Simulation summary

optB88-vdW//rev-vdW-DF2 run on Si3H8* + Cl* → SiH3SiH2SiH2* + HCl* on Si-terminated CoSi2(111) with a Cl precoverage of 9.0 per nm², periodic surface cell of 1.12 square nanometres (remark: the same calculation in rev-vdW-DF2 missed its lab check on clean surfaces' barriers; the surface itself rearranges; the layer rearranges into a higher form than its reference, and a lower one may exist; the barrier may be too high, as the path starts above the reactants' lowest state; may include a further rebuilding of the surface; a lower path may have been missed; only an estimate, as no saddle converged) finished: E_a relative to separately adsorbed reactants = 3.87 eV, activation barrier for the back reaction starting from separately adsorbed products = 2.95 eV